Computed values

1. a shorted capacitor of polar (Pca21) Hf0.5Zr0.5O2 (111) between Ir(111) electrodes, 6 cation planes thick, ordered alloy, fcc Ir strained to fit the film, abrupt single-domain model, polarization counted from cubic fluorite, with 1/2 O removed and 1/2 F added for each outermost cation at its top interface, polarized away from the top interface: r2SCAN+rVV10 (remark: the same calculation in HSE06 missed its lab check) electron barrier height for polarization directed away from the interface 1.82 eV, Φ_n (P pointing toward the interface) 2.25 eV, hole barrier height for polarization directed away from the interface 2.75 eV, hole barrier Φ_h at the interface with positive bound polarization charge 2.32 eV
2. wurtzite-structured Al0.86Sc0.14N(0001) thin film with cobalt (0001) top and bottom electrodes shorted together, monodomain film with 8 cation planes and abrupt contacts, chemically ordered with the minority cation in zigzag chains, lattice mismatch taken up by straining the hcp Co: r2SCAN+rVV10 (remark: the same calculation in HSE06 missed its lab check; an electrode reconstructed) electron barrier height for polarization directed away from the interface 1.82 eV, Φ_n (P pointing toward the interface) 2.01 eV, hole barrier height for polarization directed away from the interface 2.09 eV, hole barrier Φ_h at the interface with positive bound polarization charge 1.90 eV
3. wurtzite-phase Al0.67Sc0.33N(0001) layer between two platinum (111) contacts held at the same potential, t = 8 cation planes, chain-ordered alloy with zigzag chains of the less abundant cation, fcc Pt lattice-matched to the film by strain, abrupt single-domain model, 1 ML Al replacing the outermost electrode plane at the top interface, P away from the top interface: TASK on r2SCAN+rVV10 geometries (remark: the same calculation in HSE06 missed its lab check; an electrode reconstructed) electron barrier height for polarization directed away from the interface 2.66 eV, Φ_n (P pointing toward the interface) 2.70 eV, hole barrier height for polarization directed away from the interface 1.32 eV, hole barrier Φ_h at the interface with positive bound polarization charge 1.27 eV
4. wurtzite-phase Al0.86B0.14N(0001) layer between two aluminum (111) contacts held at the same potential, monodomain ferroelectric 8 cation layers thick, fcc Al strained to be commensurate with it, less abundant cation ordered into zigzag chains, sharp interfaces: LDA on r2SCAN+rVV10 geometries (remark: the same calculation in HSE06 missed its lab check; the electrode is strained by up to 5.2%; an electrode reconstructed) electron barrier height for polarization directed away from the interface 2.33 eV, Φ_n (P pointing toward the interface) 2.35 eV, hole barrier height for polarization directed away from the interface 2.24 eV, hole barrier Φ_h at the interface with positive bound polarization charge 2.21 eV
5. ferroelectric Pca2_1 Hf0.5Zr0.5O2(001) film sandwiched between Mo(110) electrodes under short-circuit conditions, 8 cation planes thick, ordered alloy, bcc Mo strained to fit the film, abrupt single-domain model, polarization counted from cubic fluorite, with Mo in place of all the outermost cations and 1 O added for each outermost cation at its top interface, polarized away from the top interface: TASK on r2SCAN+rVV10 geometries (remark: the same calculation in HSE06 missed its lab check; sensitive to spin; the film became distorted at an interface) electron barrier height for polarization directed away from the interface 3.20 eV, Φ_n (P pointing toward the interface) 1.73 eV, hole barrier height for polarization directed away from the interface 2.16 eV, hole barrier Φ_h at the interface with positive bound polarization charge 3.62 eV
6. MFM capacitor at V = 0 (film: Pca21 Hf0.5Zr0.5O2 (001), both electrodes: TiN (111) with Ti termination), film 8 cation planes thick, ordered alloy, rock-salt TiN strained in-plane to the film, abrupt one-domain model, polarization measured against cubic fluorite, Ta-for-metal substitution in the electrode's first plane at the top interface, polarization toward the top interface: RPBE on r2SCAN+rVV10 geometries (remark: the same calculation in HSE06 missed its lab check) electron barrier height for polarization directed away from the interface 0.82 eV, Φ_n (P pointing toward the interface) 1.17 eV, hole barrier height for polarization directed away from the interface 3.34 eV, hole barrier Φ_h at the interface with positive bound polarization charge 2.99 eV
7. ferroelectric Pca2_1 ZrO2(001) film sandwiched between Mo(110) electrodes under short-circuit conditions, 8 cation planes thick, bcc Mo strained to fit the film, abrupt single-domain model, polarization counted from cubic fluorite, with 1 O added for each outermost cation at its top interface, polarized toward the top interface: r2SCAN+rVV10 (remark: the same calculation in HSE06 missed its lab check) electron barrier height for polarization directed away from the interface 1.39 eV, Φ_n (P pointing toward the interface) 1.41 eV, hole barrier height for polarization directed away from the interface 3.02 eV, hole barrier Φ_h at the interface with positive bound polarization charge 2.99 eV
8. a shorted capacitor of polar (Pca21) Hf0.5Zr0.5O2 (111) between Rh(111) electrodes, 6 cation planes thick, ordered alloy, fcc Rh strained to fit the film, abrupt single-domain model, polarization counted from cubic fluorite, with 1/2 O removed and 1/2 N added for each outermost cation at its top interface, polarized toward the top interface: TASK on r2SCAN+rVV10 geometries (remark: the same calculation in HSE06 missed its lab check) electron barrier height for polarization directed away from the interface 2.38 eV, Φ_n (P pointing toward the interface) 2.06 eV, hole barrier height for polarization directed away from the interface 2.95 eV, hole barrier Φ_h at the interface with positive bound polarization charge 3.26 eV
9. short-circuited V/PbZr0.5Ti0.5O3/V heterostructure (tetragonal P4mm film, all layers (001)-oriented), 16 cation planes thick, ending in (Zr,Ti)O2 below and PbO above, ordered alloy, bcc V strained to fit the film, single domain, polarized toward the top interface: HSE06 band edges on the r2SCAN+rVV10 line-up (remark: this method missed its lab check; the electrode is strained by up to 5.3%; a band edge is near the Fermi level in r2SCAN+rVV10, so carriers may spill into the film) electron barrier height for polarization directed away from the interface 0.44 eV, Φ_n (P pointing toward the interface) 0.92 eV, hole barrier height for polarization directed away from the interface 3.09 eV, hole barrier Φ_h at the interface with positive bound polarization charge 2.61 eV
10. (0001)-oriented wurtzite Al0.67Sc0.33N between short-circuited titanium-terminated TiN(111) electrodes, 8 cation planes thick, ordered alloy with zigzag chains of the rarer cation, rock-salt TiN strained to fit the film, single domain, with Ga in place of all the outermost cations at its top interface, polarized toward the top interface: r2SCAN+rVV10 (remark: the same calculation in HSE06 missed its lab check; the electrode is strained by up to 5.6%; an interface reacted) electron barrier height for polarization directed away from the interface 0.50 eV, Φ_n (P pointing toward the interface) 0.61 eV, hole barrier height for polarization directed away from the interface 2.72 eV, hole barrier Φ_h at the interface with positive bound polarization charge 2.61 eV
11. ferroelectric Pca2_1 HfO2(001) film sandwiched between Re(0001) electrodes under short-circuit conditions, 8 cation monolayers, misfit taken up by straining the hcp Re, atomically abrupt interfaces, no domain walls, polarization referred to the cubic fluorite structure: r2SCAN+rVV10 (remark: the same calculation in HSE06 missed its lab check; the electrode is strained by up to 5.3%) electron barrier height for polarization directed away from the interface 1.47 eV, Φ_n (P pointing toward the interface) 2.82 eV, hole barrier height for polarization directed away from the interface 3.57 eV, hole barrier Φ_h at the interface with positive bound polarization charge 2.22 eV
12. a shorted capacitor of polar (Pca21) HfO2 (001) between Ti-ended TiC(111) electrodes, 8 cation planes thick, rock-salt TiC strained to fit the film, abrupt single-domain model, polarization counted from cubic fluorite: spin-polarized r2SCAN+rVV10 on geometries relaxed without spin (remark: the same calculation in HSE06 missed its lab check; the film became distorted at an interface) electron barrier height for polarization directed away from the interface 1.13 eV, Φ_n (P pointing toward the interface) 0.55 eV, hole barrier height for polarization directed away from the interface 3.79 eV, hole barrier Φ_h at the interface with positive bound polarization charge 4.37 eV
13. tetragonal P4mm PbZr0.5Ti0.5O3(001) slab between two VN(001) contacts held at the same potential, 17 cation planes thick, ending in (Zr,Ti)O2, ordered alloy, rock-salt VN strained to fit the film, abrupt single-domain model: r2SCAN+rVV10 (remark: the same calculation in HSE06 missed its lab check; sensitive to spin; carriers spilled into the film in r2SCAN+rVV10, so barriers and fields reflect a pinned band edge, not the interface) electron barrier height for polarization directed away from the interface 0.53 eV, Φ_n (P pointing toward the interface) -0.31 eV, hole barrier height for polarization directed away from the interface 2.28 eV, hole barrier Φ_h at the interface with positive bound polarization charge 3.13 eV
14. short-circuited Pt/o-Hf0.5Zr0.5O2/Pt heterostructure (polar Pca2_1 phase, all layers (111)-oriented), 6 cation planes thick, ordered alloy, fcc Pt strained to fit the film, abrupt single-domain model, polarization counted from cubic fluorite, with Y in place of all the outermost cations and 1/2 O removed for each outermost cation at its top interface, polarized toward the top interface: LDA on r2SCAN+rVV10 geometries (remark: the same calculation in HSE06 missed its lab check; an electrode reconstructed) electron barrier height for polarization directed away from the interface 2.02 eV, Φ_n (P pointing toward the interface) 2.33 eV, hole barrier height for polarization directed away from the interface 1.89 eV, hole barrier Φ_h at the interface with positive bound polarization charge 1.58 eV
15. (001)-oriented polar orthorhombic Hf0.5Zr0.5O2 film (space group Pca2_1) between two short-circuited RuAl(110) electrodes, 8 cation planes thick, ordered, RuAl in the CsCl structure strained to the film, abrupt single-domain, cubic fluorite reference for P, 1/2 N excess per outermost cation at the top interface, P oriented away from the top interface: spin-polarized r2SCAN+rVV10 on geometries relaxed without spin (remark: the same calculation in HSE06 missed its lab check) electron barrier height for polarization directed away from the interface 1.76 eV, Φ_n (P pointing toward the interface) 1.68 eV, hole barrier height for polarization directed away from the interface 2.86 eV, hole barrier Φ_h at the interface with positive bound polarization charge 2.94 eV
16. a shorted capacitor of monoclinic (P21/c) Hf0.5Zr0.5O2 (001) between O-ended IrO2(100) electrodes, 8 cation planes thick, ordered alloy, clamped to the polar phase's lattice, twofold axis a along the polar phase's long axis, rutile IrO2 strained to fit the film, abrupt single-domain model: LDA on r2SCAN+rVV10 geometries (remark: the same calculation in HSE06 missed its lab check) average electron Schottky barrier of the top and bottom interfaces 1.98 eV, hole Schottky barrier φ_p (top and bottom interface average) 1.75 eV
17. wurtzite-phase Al0.67Sc0.33N(0001) layer between two palladium (110) contacts held at the same potential, monodomain ferroelectric 8 cation layers thick, fcc Pd strained to be commensurate with it, less abundant cation ordered into zigzag chains, sharp interfaces: RPBE on r2SCAN+rVV10 geometries (remark: the same calculation in HSE06 missed its lab check; the electrode is strained by up to 5.6%; an electrode reconstructed) electron barrier height for polarization directed away from the interface 1.97 eV, Φ_n (P pointing toward the interface) 1.25 eV, hole barrier height for polarization directed away from the interface 0.73 eV, hole barrier Φ_h at the interface with positive bound polarization charge 1.45 eV
18. a shorted capacitor of polar (Pca21) Hf0.5Zr0.5O2 (111) between Ru(0001) electrodes, 6 cation planes thick, ordered alloy, hcp Ru strained to fit the film, abrupt single-domain model, polarization counted from cubic fluorite, with Al in place of the metal of the electrode's first plane at its top interface, polarized away from the top interface: RPBE on r2SCAN+rVV10 geometries (remark: the same calculation in HSE06 missed its lab check) electron barrier height for polarization directed away from the interface 1.02 eV, Φ_n (P pointing toward the interface) 1.81 eV, hole barrier height for polarization directed away from the interface 3.11 eV, hole barrier Φ_h at the interface with positive bound polarization charge 2.32 eV
19. wurtzite-phase AlN(0001) layer between two platinum (111) contacts held at the same potential, 8 cation planes thick, fcc Pt strained to fit the film, single domain, with 1/3 F added for each outermost cation at its top interface, polarized toward the top interface: TASK on r2SCAN+rVV10 geometries (remark: the same calculation in HSE06 missed its lab check; an electrode reconstructed) electron barrier height for polarization directed away from the interface 4.35 eV, Φ_n (P pointing toward the interface) 3.71 eV, hole barrier height for polarization directed away from the interface 1.64 eV, hole barrier Φ_h at the interface with positive bound polarization charge 2.28 eV
20. a shorted capacitor of wurtzite Al0.67Sc0.33N (0001) between Mo(110) electrodes, 8 cation planes thick, ordered alloy with zigzag chains of the rarer cation, bcc Mo strained to fit the film, abrupt single-domain model, with Pt in place of the metal of the electrode's first plane at its top interface, polarized away from the top interface: PBEsol on r2SCAN+rVV10 geometries (remark: the same calculation in HSE06 missed its lab check; an electrode reconstructed) electron barrier height for polarization directed away from the interface 1.55 eV, Φ_n (P pointing toward the interface) 1.07 eV, hole barrier height for polarization directed away from the interface 1.12 eV, hole barrier Φ_h at the interface with positive bound polarization charge 1.61 eV
21. a shorted capacitor of polar (Pca21) ZrO2 (001) between Ti(0001) electrodes, 8 cation planes thick, hcp Ti strained to fit the film, abrupt single-domain model, polarization counted from cubic fluorite: TASK on r2SCAN+rVV10 geometries (remark: the same calculation in HSE06 missed its lab check; the film became distorted at an interface) electron barrier height for polarization directed away from the interface 0.93 eV, Φ_n (P pointing toward the interface) 0.54 eV
22. short-circuited metal/ferroelectric/metal stack of wurtzite Al0.67Sc0.33N (0001) on W(110), topped by Al(111), 8 cation planes thick, ordered alloy with zigzag chains of the rarer cation, bcc W and fcc Al strained to fit the film, abrupt single-domain model, polarized away from the top interface: HSE06 band edges on the r2SCAN+rVV10 line-up (remark: this method missed its lab check; an electrode reconstructed) electron barrier height for polarization directed away from the interface 1.34 eV, Φ_n (P pointing toward the interface) 1.83 eV, hole barrier height for polarization directed away from the interface 2.98 eV, hole barrier Φ_h at the interface with positive bound polarization charge 2.49 eV
23. (0001)-oriented wurtzite Zn0.67Mg0.33O between short-circuited nitrogen-terminated HfN(111) electrodes, 8-cation-plane alloy slab with ordered zigzag chains of the minor cation, HfN in the NaCl structure epitaxially strained to the slab, atomically abrupt contacts, no domain walls: RPBE on r2SCAN+rVV10 geometries (remark: the same calculation in HSE06 missed its lab check; an electrode reconstructed; a band edge is near the Fermi level in r2SCAN+rVV10, so carriers may spill into the film) electron barrier height for polarization directed away from the interface 0.61 eV, Φ_n (P pointing toward the interface) 0.00 eV, hole barrier height for polarization directed away from the interface 1.24 eV, hole barrier Φ_h at the interface with positive bound polarization charge 1.85 eV
24. Pca2_1 Hf0.5Zr0.5O2(001) ferroelectric capacitor with Si-terminated CoSi2(001) electrodes under short-circuit boundary conditions, 8 cation planes thick, ordered alloy, fluorite-type CoSi2 strained to fit the film, abrupt single-domain model, polarization counted from cubic fluorite, with 1/2 O removed and 1/2 F added for each outermost cation at its top interface, polarized away from the top interface: LDA on r2SCAN+rVV10 geometries (remark: the same calculation in HSE06 missed its lab check; the electrode is strained by up to 5.1%) electron barrier height for polarization directed away from the interface 0.90 eV, Φ_n (P pointing toward the interface) 1.22 eV, hole barrier height for polarization directed away from the interface 3.08 eV, hole barrier Φ_h at the interface with positive bound polarization charge 2.76 eV